DFT results

When tantalum monoarsenide (TaAs) (space group No. 225) is calculated with r2SCAN meta-GGA, the density of states within about 0.2 eV of the Fermi energy is 0.781 states/eV per atom and the energy difference ΔE with respect to the I41md phase is 598.1 meV atom⁻¹. When a 2D form of TaAsCl (uniaxial strain of +0.8% parallel to the shortest primitive vector) is calculated with DFT (PBE) (remark: doubtful: the cells may differ in a second way, such as a distortion that only some of them made, so their differences needn't come from the stated change), the density of states within about 0.2 eV of the Fermi energy is 0.472 states/eV per atom, the strain energy is -2.438 meV atom⁻¹ and the σ2D (uniaxial, tensile positive) is -1.726 N/m. When Ba3PbO (space group No. 221) (fixed Sr3PbO cell) is calculated with optB88-vdW, the density of states within about 0.2 eV of the Fermi energy is 0.185 states/eV per atom, the VRH shear modulus G is 41.38 GPa, the Hill Young's modulus EH is 106.9 GPa, the elastic stiffness constant C11 is 157.4 GPa, the elastic stiffness constant C12 is 49.73 GPa and the elastic stiffness constant C44 is 34.66 GPa. When In2GaS3 (space group No. 164) is calculated with DFT-LDA (remark: doubtful), the density of states within about 0.2 eV of the Fermi energy is 0.367 states/eV per atom. We ran DFT-LDA on BaNi2P2 (space group No. 139) (-1% equibiaxial strain in (001)) and found that its density of states within about 0.2 eV of the Fermi energy is 0.747 states/eV per atom. We ran r2SCAN meta-GGA on TaReS4 (space group P-6m2) (on the lattice of TaReSe4) and found that its density of states within about 0.2 eV of the Fermi energy is 0.633 states/eV per atom. We ran rev-vdW-DF2 on SnHg3S3Te (space group Pmm2) and found that its density of states within about 0.2 eV of the Fermi energy is 0.280 states/eV per atom. When RhAl3 (space group No. 187) is calculated with DFT (PBE), the density of states within about 0.2 eV of the Fermi energy is 0.485 states/eV per atom and the avg. Fermi velocity vF is 5.335 10⁵ m/s. We ran DFT (PBEsol) on Co4NiAl5 (space group No. 83) and found that its density of states within about 0.2 eV of the Fermi energy is 0.607 states/eV per atom and its max. atomic spin moment ms is 0.000 Bohr magnetons. We ran DFT (PBE) on Pd2GeSi (space group No. 26) (remark: doubtful) and found that its density of states within about 0.2 eV of the Fermi energy is 0.245 states/eV per atom. When GaInAsSb (space group No. 12) (P = 2 GPa) is calculated with DFT (PBEsol), the density of states within about 0.2 eV of the Fermi energy is 0.372 states/eV per atom. When MgAgAs-type ErNiSb (-2.25% equibiaxial strain in (001)) is calculated with r2SCAN meta-GGA (remark: doubtful), the density of states within about 0.2 eV of the Fermi energy is 0.278 states/eV per atom and the spin polarisation of the electronic states near the Fermi level is -81.33 %. We ran rSCAN on Si4CGe3 (space group No. 38) and found that its density of states within about 0.2 eV of the Fermi energy is 0.086 states/eV per atom. We ran SCAN on Hf2Nb2VC5 (space group No. 160) (P = 1.5 GPa) and found that its density of states within about 0.2 eV of the Fermi energy is 0.318 states/eV per atom. We ran DFT (PBEsol) on TiNb3CN3 (space group No. 123) (+2% equibiaxial strain in (001)) (remark: doubtful: the k-mesh, or the interpolation on it, may be too coarse) and found that its density of states within about 0.2 eV of the Fermi energy is 0.487 states/eV per atom. We ran DFT-LDA on β-NiMn (+1% equibiaxial strain in (001)) and found that its density of states within about 0.2 eV of the Fermi energy is 0.707 states/eV per atom, its avg. Fermi velocity vF is 3.772 10⁵ m/s, its spin polarisation of the electronic states near the Fermi level is -62.53 %, its max. atomic spin moment ms is 3.582 Bohr magnetons, its strain energy is 1.156 meV atom⁻¹ and its average of the two in-plane principal stresses (tension taken as positive) is 1.271 GPa.